DFT results

optB88-vdW//r2SCAN+rVV10 predicts that SnCl4 adsorbed on methyl-terminated amorphous SiO2 with residual OH (2.8 Si-CH3 and 1.4 OH per nm²), a model of SiOCH (1.45 nm² cell) (remark: not checked against measurements; one patch of a glass that a learned potential made; the slab may have a lower form) has an E_ads of the molecule (negative = bound) of -0.66 eV.